At the r2SCAN level, an In atom (bonded to 5 O; 3.92 Å from the defect) at an O vacancy holding one H (charge +1; as H on metal; the missing O was bonded to 2 In, 1 Ga and 1 Zn; nearest metals In at 2.1 Å, Zn at 2.2 Å, Ga at 2.2 Å, In at 2.8 Å and Ga at 3.3 Å) in a-InGaZnO4 obtained at a quenching rate of 3 K ps⁻¹ (remark: not checked against measurements; a learned potential made the glass; includes a lasting rearrangement of the glass; without the cell's charged background, about 0.2 eV higher per unit of positive charge; with the core hole its sign may differ) shows an In 1s binding energy shift in the initial-state approximation, relative to the In mean in the pristine film of 0.26 eV and an initial-state ΔBE(In 1s) vs. the same atom without the defect of 0.10 eV.